Simulation summary

* Rh2Pd (P-3m1): DFT (r2SCAN) N(EF) 1.63 per eV per atom